{"compound": "vacancy-compensated Y-doped HfO2 (monoclinic, P21/c) with 6.25% Y on cation sites and 1.56% vacancies on O sites", "system": "polar-phase (001) in-plane lattice, ε∥ = +1%, this phase in its lowest-energy epitaxial orientation, single quasirandom Hf30Y2O63 supercell", "method": "r2SCAN", "remark": "not checked against measurements", "mean static permittivity (at fixed strain)": 18.2, "static permittivity normal to the film (at fixed strain, with its long axis along the film's normal and its twofold axis in the film's plane)": 15.4, "mean optical permittivity": 4.51, "lowest principal static permittivity (at fixed strain)": 15.1, "middle principal static permittivity (at fixed strain)": 19.7, "highest principal static permittivity (at fixed strain)": 19.9}
{"compound": "polar orthorhombic Hf0.5Zr0.5O2 with Ge substituting for 6.25% of the cations", "system": "(111) film, εxx = εyy = 0%, single SQS cell (Hf15Zr15Ge2O64)", "method": "r²SCAN+rVV10", "remark": "not checked against measurements", "mean static permittivity (at fixed strain)": 24.1, "static permittivity normal to the film (at fixed strain)": 25.0, "mean optical permittivity": 4.85, "static permittivity along the long axis a (at fixed strain)": 19.4, "static permittivity along b (at fixed strain)": 26.4, "static permittivity along the polar axis c (at fixed strain)": 26.5}
{"compound": "tetragonal (P42/nmc) HfO2 with La on 6.25% of the cation sites and Ta on 6.25% of the cation sites", "system": "clamped to the polar phase's (001) plane at 0% biaxial strain, in its own lowest orientation, one quasi-random Hf28La2Ta2O64 cell", "method": "r²SCAN+rVV10", "remark": "this method missed its lab check; the tetragonal cell is distorted, and is tetragonal only on average", "mean static permittivity (at fixed strain)": 30.3, "static permittivity normal to the film (at fixed strain, with its fourfold axis in the film's plane)": 36.6, "lowest principal static permittivity (at fixed strain)": 18.5, "middle principal static permittivity (at fixed strain)": 34.3, "highest principal static permittivity (at fixed strain)": 38.2}
{"compound": "polar Pca2₁ Hf0.5Zr0.5O2 containing Gd on 6.25% of cation sites together with compensating O-site vacancies on 1.56% of O sites", "system": "(111) film, εxx = εyy = 0%, single SQS cell (Hf15Zr15Gd2O63)", "method": "r²SCAN+rVV10", "remark": "not checked against measurements", "mean static permittivity (at fixed strain)": 23.1, "static permittivity normal to the film (at fixed strain)": 22.9, "mean optical permittivity": 4.84, "static permittivity along the long axis a (at fixed strain)": 20.0, "static permittivity along b (at fixed strain)": 24.4, "static permittivity along the polar axis c (at fixed strain)": 25.0}
{"compound": "vacancy-compensated Ba-doped ZrO2 (monoclinic, P21/c) with 6.25% Ba on cation sites and 3.12% vacancies on O sites", "system": "polar-phase (001) in-plane lattice, ε∥ = -2%, this phase in its lowest-energy epitaxial orientation, single quasirandom Zr30Ba2O62 supercell", "method": "r2SCAN", "remark": "not checked against measurements", "mean static permittivity (at fixed strain)": 19.8, "static permittivity normal to the film (at fixed strain, with its long axis along the film's normal and its twofold axis in the film's plane)": 17.6, "mean optical permittivity": 4.85, "lowest principal static permittivity (at fixed strain)": 16.9, "middle principal static permittivity (at fixed strain)": 21.1, "highest principal static permittivity (at fixed strain)": 21.4}
{"compound": "La-Ta co-doped m-ZrO2 (P21/c), 6.25 cat% La and 6.25 cat% Ta", "system": "polar-phase (001) in-plane lattice, ε∥ = +2%, this phase in its lowest-energy epitaxial orientation, single quasirandom Zr28La2Ta2O64 supercell", "method": "PBEsol", "remark": "not checked against measurements", "mean static permittivity (at fixed strain)": 22.2, "static permittivity normal to the film (at fixed strain, with its long axis in the film's plane and its twofold axis in the film's plane)": 25.5, "mean optical permittivity": 5.30, "lowest principal static permittivity (at fixed strain)": 18.3, "middle principal static permittivity (at fixed strain)": 22.5, "highest principal static permittivity (at fixed strain)": 25.8}
{"compound": "polar orthorhombic HfO2 with Ce substituting for 12.5% of the cations", "system": "(111) film, εxx = εyy = +2%, single SQS cell (Hf28Ce4O64)", "method": "r²SCAN+rVV10", "remark": "not checked against measurements", "mean static permittivity (at fixed strain)": 26.0, "static permittivity normal to the film (at fixed strain)": 24.1, "mean optical permittivity": 5.02, "static permittivity along the long axis a (at fixed strain)": 22.1, "static permittivity along b (at fixed strain)": 27.9, "static permittivity along the polar axis c (at fixed strain)": 28.1}
{"compound": "m-phase (P21/c) HfO2 containing 12.5 at.% Y on a cation basis and compensating V_O on 3.12% of the O sites, with Y successively filling adjacent cation planes parallel to (001) of the polar phase", "system": "fully relaxed Hf28Y4O62 supercell", "method": "r2SCAN", "mean static permittivity (at fixed strain)": 20.0, "lowest principal static permittivity (at fixed strain)": 17.2, "middle principal static permittivity (at fixed strain)": 18.8, "highest principal static permittivity (at fixed strain)": 24.1}
{"compound": "polar Pca2₁ Hf0.5Zr0.5O2 containing Mg on 3.12% of cation sites together with compensating O-site vacancies on 1.56% of O sites", "system": "(001) film, εxx = εyy = +1%, single SQS cell (Zr16Hf15MgO63)", "method": "PBEsol", "remark": "not checked against measurements", "mean static permittivity (at fixed strain)": 25.2, "static permittivity normal to the film (at fixed strain)": 26.1, "mean optical permittivity": 5.24, "static permittivity along the long axis a (at fixed strain)": 21.7, "static permittivity along b (at fixed strain)": 27.8, "static permittivity along the polar axis c (at fixed strain)": 26.1}
{"compound": "monoclinic HfO2 (space group P21/c) with zirconium at a cation fraction of 50% filling one adjacent cation plane after another, the planes being normal to the polar phase's a axis", "system": "fully relaxed Hf16Zr16O64 supercell", "method": "LDA", "mean static permittivity (at fixed strain)": 18.5, "lowest principal static permittivity (at fixed strain)": 15.0, "middle principal static permittivity (at fixed strain)": 19.2, "highest principal static permittivity (at fixed strain)": 21.2}
{"compound": "HfO2:Sn (6.25 cat%) in the monoclinic P21/c phase", "system": "0 GPa, Hf30Sn2O64 quasirandom supercell, single configuration", "method": "LDA", "mean static permittivity (at fixed strain)": 17.3, "lowest principal static permittivity (at fixed strain)": 14.2, "middle principal static permittivity (at fixed strain)": 17.9, "highest principal static permittivity (at fixed strain)": 19.8}
{"compound": "monoclinic (P21/c) ZrO2 with La on 6.25% of the cation sites and compensating vacancies on 1.56% of the O sites", "system": "clamped to the polar phase's (111) plane at +2% biaxial strain, in its own lowest orientation, one quasi-random Zr30La2O63 cell", "method": "r²SCAN+rVV10", "remark": "not checked against measurements", "mean static permittivity (at fixed strain)": 22.1, "static permittivity normal to the film (at fixed strain, with its long axis at about 55° to the film's normal, its twofold axis at about 55° to the film's normal and the normal within its obtuse angle)": 22.6, "mean optical permittivity": 4.99, "lowest principal static permittivity (at fixed strain)": 19.2, "middle principal static permittivity (at fixed strain)": 22.8, "highest principal static permittivity (at fixed strain)": 24.2}
{"compound": "tetragonal (P42/nmc) Hf0.5Zr0.5O2 with La on 6.25% of the cation sites and compensating vacancies on 1.56% of the O sites", "system": "clamped to the polar phase's (111) plane at -1% biaxial strain, in its own lowest orientation, one quasi-random Hf15Zr15La2O63 cell", "method": "r²SCAN+rVV10", "remark": "this method missed its lab check; the tetragonal cell is distorted, and is tetragonal only on average", "mean static permittivity (at fixed strain)": 52.2, "static permittivity normal to the film (at fixed strain, with its fourfold axis at about 55° to the film's normal)": 43.6, "lowest principal static permittivity (at fixed strain)": 21.6, "middle principal static permittivity (at fixed strain)": 43.1, "highest principal static permittivity (at fixed strain)": 92.0}
{"compound": "anatase TiO2 co-doped with 2 Sc and 2 Ta on Ti sites per 8 formula units", "system": "energetically most favorable arrangement found, stress-free cell (P-1), referred to ideal anatase axes with a ≤ b, mechanically clamped single-domain response at 0 K", "method": "PBEsol", "remark": "the same calculation in r2SCAN+rVV10 missed its lab check", "mean static permittivity": 43.1, "static permittivity along a": 54.7, "static permittivity along b": 54.1, "static permittivity along c": 20.4}
{"compound": "(Al, V) co-doped rutile TiO2 with 1 Al and 1 V on Ti sites in 8 formula units", "system": "minimum-energy configuration among those tried, relaxed to σ = 0, SG P1, ideal rutile axes a ≤ b, one domain, 0 K, constant strain", "method": "r²SCAN+rVV10 with PBEsol's Born charges and ε∞", "remark": "this method missed its lab check; the cell is polar, so this may be a frozen ferroelectric's response; undoped rutile TiO2 comes out much too soft", "mean static permittivity": 57.1, "static permittivity along a": 52.7, "static permittivity along b": 55.7, "static permittivity along c": 63.0}
{"compound": "Ce-substituted HfO2 with the tetragonal P42/nmc structure and an Ce cation fraction of 6.25%", "system": "polar-phase (111) in-plane lattice, ε∥ = +3%, this phase in its lowest-energy epitaxial orientation, single quasirandom Hf30Ce2O64 supercell", "method": "r2SCAN", "remark": "the same calculation in r2SCAN+rVV10 missed its lab check; the tetragonal cell is distorted, and is tetragonal only on average", "mean static permittivity (at fixed strain)": 25.0, "static permittivity normal to the film (at fixed strain, with its fourfold axis at about 55° to the film's normal)": 23.6, "lowest principal static permittivity (at fixed strain)": 19.6, "middle principal static permittivity (at fixed strain)": 27.1, "highest principal static permittivity (at fixed strain)": 28.3}
{"compound": "ZrO2 in the monoclinic P21/c phase with cation-site fractions of 12.5% Y and 6.25% Ce and a compensating O-site vacancy fraction of 3.12%", "system": "0 GPa, Zr26Y4Ce2O62 quasirandom supercell, single configuration", "method": "HSE06", "mean static permittivity (at fixed strain)": 19.7, "lowest principal static permittivity (at fixed strain)": 17.7, "middle principal static permittivity (at fixed strain)": 19.8, "highest principal static permittivity (at fixed strain)": 21.5}
{"compound": "Mn-doped tetragonal (P42/nmc) Hf0.5Zr0.5O2 with Mn on 6.25% of cation sites and compensating vacancies on 3.12% of O sites", "system": "0 GPa, Hf15Zr15Mn2O62 quasirandom supercell, single configuration", "method": "r2SCAN", "remark": "the same calculation in r2SCAN+rVV10 missed its lab check", "mean static permittivity (at fixed strain)": 46.6, "lowest principal static permittivity (at fixed strain)": 20.3, "middle principal static permittivity (at fixed strain)": 42.4, "highest principal static permittivity (at fixed strain)": 77.0}
{"compound": "monoclinic (P21/c) ZrO2 with Ti on 12.5% of the cation sites", "system": "clamped to the polar phase's (001) plane at 0% biaxial strain, in its own lowest orientation, one quasi-random Zr28Ti4O64 cell", "method": "r²SCAN+rVV10", "remark": "not checked against measurements", "mean static permittivity (at fixed strain)": 22.8, "static permittivity normal to the film (at fixed strain, with its long axis along the film's normal and its twofold axis in the film's plane)": 17.9, "mean optical permittivity": 5.15, "lowest principal static permittivity (at fixed strain)": 17.3, "middle principal static permittivity (at fixed strain)": 24.9, "highest principal static permittivity (at fixed strain)": 26.1}
{"compound": "tetragonal (P42/nmc) Hf0.25Zr0.75O2 with Sc on 6.25% of the cation sites and compensating vacancies on 1.56% of the O sites", "system": "stress-free, one quasi-random Zr23Hf7Sc2O63 cell", "method": "r2SCAN", "remark": "the same calculation in r2SCAN+rVV10 missed its lab check", "mean static permittivity (at fixed strain)": 54.9, "lowest principal static permittivity (at fixed strain)": 19.1, "middle principal static permittivity (at fixed strain)": 71.5, "highest principal static permittivity (at fixed strain)": 74.0}
{"compound": "polar Pca2₁ HfO2 containing Ca on 9.38% of cation sites together with compensating O-site vacancies on 4.69% of O sites", "system": "0 GPa, Hf29Ca3O61 quasirandom supercell, single configuration", "method": "PBEsol", "remark": "the polar phase is strongly distorted; a more distorted form of the stress-free polar phase is lower; linear only in small fields", "mean static permittivity (at fixed strain)": 26.1, "static permittivity along the long axis a (at fixed strain)": 21.4, "static permittivity along b (at fixed strain)": 24.9, "static permittivity along the polar axis c (at fixed strain)": 31.9}
{"compound": "polar orthorhombic (Pca21) HfO2 with Sr on 3.12% of the cation sites and compensating vacancies on 1.56% of the O sites", "system": "(111) film at -3% biaxial strain, one quasi-random Hf31SrO63 cell", "method": "r2SCAN", "remark": "not checked against measurements", "mean static permittivity (at fixed strain)": 20.6, "static permittivity normal to the film (at fixed strain)": 23.1, "mean optical permittivity": 4.68, "static permittivity along the long axis a (at fixed strain)": 18.2, "static permittivity along b (at fixed strain)": 21.1, "static permittivity along the polar axis c (at fixed strain)": 22.6}
{"compound": "polar Pca2₁ HfO2 containing Er on 6.25% of cation sites together with compensating O-site vacancies on 1.56% of O sites", "system": "(001) film, εxx = εyy = +2%, single SQS cell (Hf30Er2O63)", "method": "r²SCAN+rVV10", "remark": "not checked against measurements", "mean static permittivity (at fixed strain)": 23.2, "static permittivity normal to the film (at fixed strain)": 23.9, "mean optical permittivity": 4.66, "static permittivity along the long axis a (at fixed strain)": 19.9, "static permittivity along b (at fixed strain)": 25.8, "static permittivity along the polar axis c (at fixed strain)": 23.9}
{"compound": "t-HfO2 (P42/nmc)", "system": "epitaxial constraint: polar phase (111), biaxial strain -1%, orientation chosen by lowest energy for this phase", "method": "r²SCAN+rVV10", "remark": "this method missed its lab check; functionals disagree widely", "mean static permittivity (at fixed strain)": 152.1, "static permittivity normal to the film (at fixed strain, with its fourfold axis at about 55° to the film's normal)": 274.0, "lowest principal static permittivity (at fixed strain)": 16.7, "middle principal static permittivity (at fixed strain)": 56.3, "highest principal static permittivity (at fixed strain)": 383.3}